Relaxed structures from a DFT study of the Ga vacancy at the As core of the Lomer edge dislocation in GaAs (F-43m)

They can include metastable forms and reference structures, such as a clean host or a free molecule. Learned potentials proposed many of the starting structures, and made any amorphous part.

The defect in the dipole's cell (As280Ga279, charge -1), relaxed in r2SCAN:
559
Lattice="19.9079 -20.1493 -2.0116 19.9108 20.1493 1.9971 0 0 16.0337" pbc="T T T"
Ga 19.95 -17.994 -0.02
As 22.053 -16.56 -0.015
As 18.106 -16.462 -0.001
Ga 24.448 -12.282 -0.013
Ga 20.462 -12.24 -0.011
Ga 16.556 -12.149 -0.012
Ga 12.637 -11.987 -0.012
As 26.521 -10.884 -0.012
As 18.54 -10.754 -0.011
As 22.472 -10.804 -0.011
As 10.617 -10.673 -0.005
As 14.642 -10.678 -0.01
Ga 8.62 -6.675 0
Ga 12.605 -6.676 -0.008
Ga 16.514 -6.565 -0.01
Ga 20.391 -6.474 -0.01
Ga 24.41 -6.455 -0.011
Ga 28.509 -6.358 -0.012
Ga 32.565 -6.36 -0.012
As 10.611 -5.368 -0.005
As 6.71 -5.225 -0.002
As 14.513 -5.227 -0.006
As 18.37 -5.037 -0.008
As 22.335 -5.024 -0.009
As 26.381 -4.965 -0.01
As 34.657 -4.953 -0.012
As 30.531 -4.842 -0.012
Ga 9.397 -1.245 -0.008
Ga 11.832 -1.246 -0.001
Ga 5.546 -0.821 -0.003
Ga 15.681 -0.824 -0.005
Ga 1.522 -0.725 -0.002
Ga 19.7 -0.739 -0.006
Ga 23.744 -0.69 -0.008
Ga 27.88 -0.588 -0.009
Ga 37.221 -0.614 -0.015
As 32.755 -1.909 1.793
Ga 32.275 2.562 1.831
Ga 35.988 2.23 1.916
As 19.526 -19.395 1.983
Ga 18.313 -15.078 2.001
Ga 22.267 -15.141 1.991
As 20.346 -13.656 1.998
As 24.356 -13.739 1.991
As 16.469 -13.523 1.991
Ga 18.548 -9.362 1.993
Ga 22.478 -9.36 1.993
Ga 26.519 -9.389 1.992
Ga 10.614 -9.333 1.999
Ga 14.639 -9.334 1.993
As 8.6 -8.017 2.003
As 12.626 -8.017 1.996
As 16.59 -7.933 1.995
As 20.485 -7.899 1.994
As 24.481 -7.922 1.993
As 28.518 -7.876 1.989
Ga 10.611 -4.036 2
Ga 6.829 -3.863 2.004
Ga 14.393 -3.866 1.997
Ga 18.174 -3.624 1.996
Ga 22.154 -3.59 1.995
Ga 26.272 -3.493 1.989
Ga 34.666 -3.453 1.989
Ga 30.694 -3.351 2.025
As 8.783 -2.521 1.994
As 12.44 -2.523 2.005
As 5.102 -2.214 1.998
As 16.118 -2.216 2
As 20.059 -2.146 1.997
As 24.076 -2.114 1.994
As 36.919 -2.099 1.967
As 28.269 -2.025 1.985
Ga 8.191 1.906 1.997
Ga 13.043 1.906 2.002
Ga 4.06 2.101 1.998
Ga 17.179 2.097 2
Ga 21.198 2.149 1.998
Ga 25.143 2.206 1.989
Ga 28.81 2.682 1.968
As 10.618 3.101 2
As 6.249 3.463 1.996
As 14.99 3.459 2.003
As 19.098 3.583 2.002
As 23.075 3.642 2
As 26.782 3.938 1.995
As 34.271 3.904 1.984
As 30.582 4.239 1.979
Ga 8.609 7.72 2
Ga 12.631 7.72 2.001
Ga 16.698 7.865 2.002
Ga 20.687 7.902 2.001
Ga 24.584 8.01 1.999
Ga 28.511 8.163 1.993
As 10.618 9.241 2
As 14.624 9.264 2.001
As 18.676 9.338 2.001
As 22.598 9.4 2
As 26.502 9.47 1.999
Ga 24.618 13.589 1.999
Ga 16.711 13.707 1.999
Ga 20.733 13.687 1.999
As 18.787 15.134 1.998
As 22.76 15.115 1.997
Ga 33.141 -0.72 3.9
As 35.385 0.842 3.941
Ga 19.93 -18.006 3.99
As 22.034 -16.567 3.992
As 18.056 -16.508 3.991
Ga 24.444 -12.285 3.995
Ga 20.459 -12.243 4.001
Ga 16.551 -12.15 3.994
Ga 12.635 -11.984 4
As 26.518 -10.887 3.995
As 18.537 -10.756 3.997
As 22.469 -10.806 3.998
As 10.615 -10.673 4.004
As 14.64 -10.676 3.999
Ga 8.62 -6.676 4.008
Ga 12.604 -6.676 4.001
Ga 16.513 -6.565 3.999
Ga 20.388 -6.475 3.999
Ga 24.405 -6.457 3.996
Ga 28.485 -6.386 4.002
Ga 32.571 -6.382 4.005
As 10.611 -5.368 4.004
As 6.71 -5.226 4.006
As 14.512 -5.227 4.002
As 18.369 -5.037 4
As 22.333 -5.024 3.999
As 26.376 -4.968 3.992
As 34.666 -4.97 3.98
As 30.516 -4.883 3.999
Ga 9.395 -1.244 4.001
Ga 11.83 -1.245 4.007
Ga 5.538 -0.822 4.003
Ga 15.683 -0.824 4.003
Ga 1.508 -0.734 3.999
Ga 19.704 -0.74 4.001
Ga 23.751 -0.694 3.996
Ga 37.256 -0.687 3.966
Ga 27.857 -0.624 3.974
As 7.742 0.52 3.998
As 13.483 0.52 4.008
As 3.663 0.695 3.999
As 17.56 0.693 4.004
As 21.596 0.748 4.002
As 25.639 0.823 3.997
As 31.792 1.341 3.962
As 29.302 1.353 3.984
Ga 10.618 4.633 4.004
Ga 6.412 4.909 4.002
Ga 14.825 4.906 4.006
Ga 18.879 5.007 4.005
Ga 22.849 5.054 4.003
Ga 26.681 5.305 3.996
Ga 34.365 5.28 3.97
Ga 30.545 5.546 3.972
As 8.586 6.21 4.003
As 12.65 6.208 4.004
As 16.79 6.407 4.006
As 20.81 6.477 4.005
As 24.665 6.636 4.003
As 28.533 6.824 3.992
As 32.539 6.838 3.993
Ga 10.622 10.752 4.006
Ga 14.627 10.761 4.005
Ga 18.661 10.789 4.004
Ga 22.586 10.795 4.004
Ga 26.5 10.816 4.003
As 16.659 12.227 4
As 24.548 12.218 4.002
As 12.625 12.272 4.003
As 20.648 12.256 4.002
Ga 22.949 16.532 4.001
Ga 18.941 16.586 3.993
As 21.062 18.009 3.994
As 19.526 -19.399 6.001
Ga 18.288 -15.107 6
Ga 22.258 -15.146 5.998
As 20.328 -13.673 5.998
As 24.348 -13.744 5.997
As 16.473 -13.518 6.002
Ga 18.545 -9.364 6.001
Ga 22.477 -9.359 6
Ga 26.512 -9.399 6.003
Ga 10.613 -9.334 6.009
Ga 14.638 -9.334 6.003
As 8.599 -8.017 6.012
As 12.625 -8.017 6.005
As 16.588 -7.932 6.003
As 20.483 -7.9 6.002
As 24.48 -7.923 6
As 28.512 -7.89 6.003
Ga 10.612 -4.036 6.009
Ga 6.83 -3.863 6.012
Ga 14.394 -3.865 6.005
Ga 18.175 -3.625 6.004
Ga 22.153 -3.592 6.003
Ga 26.253 -3.515 5.998
Ga 34.791 -3.53 5.991
Ga 30.552 -3.386 5.996
As 8.784 -2.521 6.003
As 12.44 -2.522 6.013
As 5.103 -2.215 6.007
As 16.119 -2.216 6.008
As 20.061 -2.146 6.006
As 24.077 -2.113 6.002
As 36.955 -2.107 5.987
As 28.246 -2.02 5.996
As 32.807 -2.024 5.996
Ga 8.183 1.905 6.004
Ga 13.043 1.905 6.01
Ga 4.045 2.096 6.005
Ga 17.18 2.096 6.008
Ga 21.199 2.146 6.006
Ga 25.142 2.203 6.001
Ga 35.9 2.18 5.959
Ga 28.803 2.676 5.987
Ga 32.263 2.658 5.973
As 10.615 3.099 6.007
As 6.239 3.459 6.003
As 14.99 3.458 6.011
As 19.1 3.582 6.009
As 23.075 3.64 6.008
As 26.778 3.936 6.002
As 34.278 3.933 5.994
As 30.537 4.275 5.996
Ga 8.606 7.717 6.008
Ga 12.631 7.717 6.009
Ga 16.7 7.863 6.01
Ga 20.689 7.9 6.009
Ga 24.585 8.01 6.007
Ga 28.513 8.158 5.997
As 10.617 9.236 6.007
As 14.626 9.26 6.008
As 18.677 9.336 6.008
As 22.599 9.4 6.008
As 26.505 9.467 6.005
Ga 24.619 13.588 6.008
Ga 16.727 13.693 6.005
Ga 20.736 13.685 6.004
As 18.792 15.136 5.997
As 22.762 15.115 6.004
Ga 19.93 -18.006 8.013
As 22.034 -16.567 8.003
As 18.056 -16.508 8.008
Ga 24.441 -12.289 8.001
Ga 20.458 -12.244 7.997
Ga 16.55 -12.15 8.011
Ga 12.635 -11.985 8.014
As 26.514 -10.894 8.003
As 18.537 -10.756 8.005
As 22.468 -10.807 8
As 10.615 -10.673 8.014
As 14.64 -10.676 8.007
Ga 8.62 -6.676 8.017
Ga 12.605 -6.676 8.009
Ga 16.514 -6.564 8.007
Ga 20.388 -6.475 8.006
Ga 24.402 -6.463 8.006
Ga 28.481 -6.388 8.005
Ga 32.574 -6.391 8.005
As 10.611 -5.368 8.012
As 6.711 -5.226 8.014
As 14.513 -5.227 8.011
As 18.369 -5.037 8.009
As 22.334 -5.024 8.008
As 26.374 -4.971 8.006
As 34.677 -4.979 8.005
As 30.523 -4.871 8.005
Ga 9.395 -1.244 8.009
Ga 11.83 -1.244 8.015
Ga 5.536 -0.822 8.013
Ga 15.684 -0.824 8.012
Ga 1.509 -0.739 8.015
Ga 19.706 -0.741 8.011
Ga 23.751 -0.698 8.009
Ga 37.278 -0.704 8.002
Ga 27.85 -0.628 8.007
Ga 33.205 -0.638 8.004
As 7.74 0.519 8.007
As 13.484 0.52 8.016
As 3.659 0.694 8.01
As 17.561 0.692 8.013
As 21.598 0.748 8.011
As 25.638 0.822 8.01
As 35.403 0.83 8.001
As 29.287 1.355 8.006
As 31.774 1.351 8.005
Ga 10.616 4.63 8.012
Ga 6.405 4.905 8.009
Ga 14.826 4.904 8.014
Ga 18.881 5.005 8.014
Ga 22.85 5.053 8.013
Ga 26.683 5.302 8.009
Ga 34.373 5.291 8.002
Ga 30.533 5.563 8.006
As 8.582 6.205 8.011
As 12.65 6.205 8.012
As 16.792 6.404 8.014
As 20.811 6.476 8.013
As 24.666 6.634 8.011
As 28.524 6.835 8.008
As 32.538 6.838 8.003
Ga 10.618 10.74 8.014
Ga 14.632 10.75 8.015
Ga 18.666 10.784 8.013
Ga 22.587 10.795 8.012
Ga 26.503 10.811 8.012
As 16.663 12.22 8.009
As 24.551 12.215 8.01
As 12.627 12.258 8.014
As 20.649 12.257 8.009
Ga 22.954 16.529 8.009
Ga 18.969 16.564 8.005
As 21.067 18.008 8.004
As 19.526 -19.395 10.019
Ga 18.312 -15.078 10
Ga 22.266 -15.142 10.007
As 20.345 -13.656 10
As 24.354 -13.741 10.006
As 16.468 -13.523 10.013
Ga 18.547 -9.363 10.009
Ga 22.476 -9.362 10.006
Ga 26.512 -9.4 10.006
Ga 10.614 -9.333 10.019
Ga 14.638 -9.335 10.013
As 8.599 -8.018 10.021
As 12.626 -8.017 10.014
As 16.589 -7.933 10.011
As 20.484 -7.899 10.01
As 24.479 -7.924 10.01
As 28.511 -7.89 10.007
Ga 10.613 -4.036 10.017
Ga 6.831 -3.863 10.021
Ga 14.394 -3.865 10.014
Ga 18.175 -3.625 10.013
Ga 22.153 -3.592 10.013
Ga 26.253 -3.516 10.015
Ga 34.792 -3.53 10.018
Ga 30.552 -3.386 10.014
As 8.784 -2.521 10.011
As 12.44 -2.522 10.021
As 5.103 -2.215 10.017
As 16.119 -2.216 10.017
As 20.061 -2.146 10.015
As 24.077 -2.114 10.015
As 36.955 -2.107 10.017
As 28.246 -2.02 10.019
As 32.807 -2.024 10.013
Ga 8.183 1.905 10.013
Ga 13.043 1.905 10.019
Ga 4.045 2.096 10.017
Ga 17.18 2.096 10.017
Ga 21.199 2.146 10.017
Ga 25.141 2.203 10.02
Ga 35.9 2.18 10.042
Ga 28.803 2.676 10.025
Ga 32.263 2.659 10.037
As 10.615 3.099 10.016
As 6.238 3.459 10.012
As 14.99 3.458 10.02
As 19.1 3.581 10.018
As 23.075 3.64 10.017
As 26.778 3.936 10.015
As 34.278 3.934 10.012
As 30.537 4.275 10.016
Ga 8.604 7.713 10.015
Ga 12.631 7.712 10.017
Ga 16.702 7.86 10.018
Ga 20.69 7.899 10.018
Ga 24.585 8.01 10.016
Ga 28.513 8.158 10.02
As 10.616 9.23 10.016
As 14.627 9.254 10.017
As 18.679 9.335 10.018
As 22.599 9.4 10.016
As 26.505 9.467 10.018
Ga 24.621 13.587 10.015
Ga 16.739 13.68 10.016
Ga 20.741 13.681 10.016
As 18.797 15.132 10.015
As 22.763 15.115 10.013
Ga 19.95 -17.994 12.023
As 22.053 -16.56 12.01
As 18.106 -16.461 12.001
Ga 24.447 -12.284 12.011
Ga 20.462 -12.241 12.009
Ga 16.555 -12.149 12.017
Ga 12.636 -11.987 12.025
As 26.52 -10.886 12.014
As 18.54 -10.754 12.013
As 22.471 -10.805 12.011
As 10.617 -10.673 12.022
As 14.642 -10.678 12.016
Ga 8.62 -6.676 12.025
Ga 12.605 -6.676 12.018
Ga 16.514 -6.565 12.015
Ga 20.389 -6.475 12.015
Ga 24.404 -6.459 12.015
Ga 28.484 -6.387 12.008
Ga 32.571 -6.382 12.005
As 10.611 -5.368 12.021
As 6.71 -5.226 12.023
As 14.513 -5.227 12.019
As 18.369 -5.037 12.017
As 22.334 -5.025 12.017
As 26.375 -4.969 12.021
As 34.666 -4.969 12.03
As 30.515 -4.884 12.012
Ga 9.395 -1.245 12.018
Ga 11.831 -1.245 12.024
Ga 5.538 -0.822 12.023
Ga 15.683 -0.824 12.021
Ga 1.508 -0.734 12.03
Ga 19.704 -0.74 12.02
Ga 23.751 -0.695 12.023
Ga 37.256 -0.687 12.039
Ga 27.857 -0.624 12.041
As 7.742 0.52 12.017
As 13.483 0.52 12.025
As 3.662 0.695 12.021
As 17.56 0.693 12.022
As 21.596 0.748 12.021
As 25.638 0.823 12.023
As 31.792 1.342 12.048
As 29.303 1.353 12.028
Ga 10.618 4.631 12.02
Ga 6.41 4.907 12.017
Ga 14.826 4.905 12.023
Ga 18.88 5.006 12.023
Ga 22.849 5.054 12.023
Ga 26.681 5.305 12.021
Ga 34.365 5.28 12.035
Ga 30.544 5.546 12.04
As 8.585 6.207 12.02
As 12.65 6.205 12.022
As 16.791 6.405 12.024
As 20.81 6.477 12.023
As 24.665 6.636 12.019
As 28.533 6.824 12.024
As 32.539 6.838 12.014
Ga 10.618 10.74 12.019
Ga 14.632 10.75 12.019
Ga 18.665 10.784 12.022
Ga 22.587 10.795 12.021
Ga 26.5 10.816 12.021
As 16.663 12.22 12.024
As 24.548 12.218 12.019
As 12.626 12.258 12.019
As 20.649 12.256 12.022
Ga 22.954 16.529 12.02
Ga 18.969 16.564 12.024
As 21.067 18.008 12.019
Ga 33.143 -0.719 12.108
As 35.386 0.843 12.06
As 19.546 -19.391 14.018
Ga 18.318 -15.075 14.017
Ga 22.272 -15.138 14.015
As 20.351 -13.653 14.016
As 24.36 -13.737 14.015
As 16.473 -13.52 14.019
Ga 18.549 -9.363 14.018
Ga 22.479 -9.36 14.017
Ga 26.519 -9.389 14.018
Ga 10.614 -9.333 14.026
Ga 14.64 -9.335 14.02
As 8.599 -8.017 14.029
As 12.627 -8.017 14.022
As 16.59 -7.933 14.02
As 20.485 -7.899 14.019
As 24.481 -7.922 14.019
As 28.518 -7.876 14.021
Ga 10.612 -4.036 14.025
Ga 6.83 -3.863 14.029
Ga 14.394 -3.865 14.022
Ga 18.175 -3.625 14.021
Ga 22.154 -3.59 14.021
Ga 26.271 -3.494 14.024
Ga 34.667 -3.452 14.021
Ga 30.693 -3.35 13.985
As 8.783 -2.521 14.02
As 12.44 -2.523 14.03
As 5.102 -2.214 14.026
As 16.119 -2.216 14.025
As 20.06 -2.146 14.024
As 24.076 -2.114 14.024
As 36.92 -2.099 14.037
As 28.269 -2.025 14.03
Ga 8.191 1.906 14.022
Ga 13.043 1.906 14.028
Ga 4.059 2.1 14.025
Ga 17.179 2.097 14.026
Ga 21.198 2.148 14.025
Ga 25.143 2.206 14.031
Ga 28.81 2.683 14.043
As 10.618 3.1 14.025
As 6.249 3.462 14.021
As 14.99 3.458 14.029
As 19.098 3.582 14.027
As 23.075 3.642 14.026
As 26.782 3.938 14.021
As 34.27 3.904 14.021
As 30.583 4.238 14.033
Ga 8.607 7.718 14.024
Ga 12.631 7.717 14.025
Ga 16.699 7.863 14.027
Ga 20.688 7.901 14.027
Ga 24.585 8.011 14.025
Ga 28.511 8.164 14.023
As 10.618 9.236 14.026
As 14.625 9.26 14.027
As 18.677 9.337 14.028
As 22.598 9.4 14.025
As 26.502 9.47 14.024
Ga 24.619 13.588 14.024
Ga 16.726 13.693 14.028
Ga 20.736 13.685 14.027
As 18.792 15.136 14.032
As 22.762 15.115 14.023
Ga 35.989 2.231 14.085
As 32.754 -1.908 14.214
Ga 32.275 2.561 14.179
As 7.748 0.521 16.024
As 13.483 0.52 16.033
As 3.676 0.698 16.027
As 17.557 0.693 16.03
As 21.59 0.749 16.028
As 25.631 0.818 16.027
As 35.376 0.909 16.017
As 31.833 0.998 16.022
As 29.343 1.358 16.023
Ga 10.62 4.633 16.029
Ga 6.415 4.909 16.026
Ga 14.825 4.906 16.032
Ga 18.878 5.007 16.031
Ga 22.848 5.055 16.03
Ga 26.681 5.305 16.025
Ga 34.376 5.273 16.02
Ga 30.532 5.551 16.022
As 8.588 6.21 16.029
As 12.651 6.208 16.031
As 16.79 6.407 16.032
As 20.809 6.478 16.031
As 24.664 6.636 16.028
As 28.527 6.832 16.025
As 32.54 6.829 16.02
Ga 10.622 10.751 16.028
Ga 14.626 10.761 16.029
Ga 18.66 10.789 16.031
Ga 22.586 10.795 16.03
Ga 26.5 10.816 16.029
As 16.659 12.227 16.033
As 24.548 12.218 16.028
As 12.624 12.272 16.031
As 20.648 12.256 16.03
Ga 22.949 16.532 16.028
Ga 18.941 16.586 16.036
As 21.062 18.009 16.029
